Simulation summary

We ran r2SCAN and HSE06 on Sr$_3$O$_2$(AsO$_4$) (Cmc2$_1$, No. 36) and found that its static permittivity is 10.3. We ran r2SCAN on MgTe$_2$O$_5$ (Pbcn, No. 60) (T = 600 K) and found that its lattice thermal conductivity (a) is 1.7 W/(m K), its lattice thermal conductivity (b) is 1.6 W/(m K) and its lattice thermal conductivity (c) is 1.5 W/(m K).